Calculated properties

WO₂I₂/W(110); rev-vdW-DF2 (remark: some starts fell apart, so it may be short-lived); ΔE_ZPE upon adsorption: 0.01 eV; net atoms-in-molecules (AIM) charge of the adsorbate: -1.51 e; ΔΦ (after minus before adsorption) at one adsorbate per 1.14 nm²: -0.36 eV; highest harmonic vibrational frequency of the adsorbate: 678 1/cm
RhCl on the mixed aluminum/rhodium-terminated RhAl (110) surface; rev-vdW-DF2 (remark: this method missed its lab check); ΔE_f (vs. Rh(s), HCl(g), H₂(g)): -0.15 eV
SiMe3(NMe2) adsorbed on bare Ge(100), with buckled dimers (p(2×2)), coverage 0.78 per nm², intact; r²SCAN+rVV10; minimum N-Ge distance between adsorbate N and surface Ge: 2.19 Å; largest change in Si–N bond distance upon adsorption: 0.097 Å; largest change in C–N bond distance upon adsorption: 0.036 Å; largest change in Si–C bond distance upon adsorption: -0.018 Å
bare amorphous HfO2, reaction Hf(CH3COO)2* + CH3COOH(g) → Hf(CH3COO)3* + H* (on O) at a top Hf atom (originally bonded to 5 O), 1.19 nm² cell; HSE06-D3(BJ)//r²SCAN+rVV10 (remark: not checked against measurements; a state may be metastable; one patch of a glass that a learned potential made); reaction energy of ligand uptake: -1.00 eV
tetragonal BaTiO3 (space group P4mm), B on Ba's site; DD-RSH-CAM (remark: the perfect host is probably unstable at 0 K; this method missed its lab check); most positive stable charge state: 1 e; minimum stable charge q_min: 0.00 e
neutral As atom interacting with a neutral Pt atom in vacuum, lowest electronic state found, positive if the Pt end is positive; scalar-relativistic r²SCAN; dipole moment at a separation of 1.4 Å: -0.34 D; dipole moment at a separation of 1.5 Å: -0.09 D; dipole moment at a separation of 1.6 Å: 0.06 D; dipole moment at a separation of 1.8 Å: 0.16 D; dipole moment at a separation of 2 Å: 0.06 D
amorphous In-Zn-O with In:Zn = 1:5, In atom (neighbours O at 2.12, 2.13, 2.13, 2.17 and 2.21 Å; nearest metal In at 3.07 Å; 3.92 Å from the defect) at an O vacancy (charge +1; the missing O was bonded to 1 In and 3 Zn; nearest metals Zn at 1.7 Å, Zn at 2.3 Å, Zn at 2.4 Å, In at 2.6 Å and Zn at 3.3 Å); r²SCAN (remark: a learned potential made the glass; this form is never the stable one in HSE06); integrated s spin density within the atom's PAW sphere: 0.001 electrons; p-projected spin density integrated over the atomic PAW sphere: 0.001 electrons; d-projected spin population within the atomic PAW sphere: 0.001 electrons
thermal ALD of Ir on Ir(211) from Ir(cod)Cp, then HCOOH, doses: 10 Pa for 2 s then 100 Pa for 10 s, with 5 s purges, cod: 1,5-cyclooctadiene; a mean-field microkinetic model on r²SCAN+rVV10//rev-vdW-DF2 (worse than guessing on published processes) (remark: this model missed its lab check; every site acts as a step edge in the model; the model has no sink for the precursor's carbon, so any that stays limits growth; self-limited growth, with solid C favoured); net growth per cycle of iridium at a deposition temperature of 400 °C: 0.68 atoms/nm²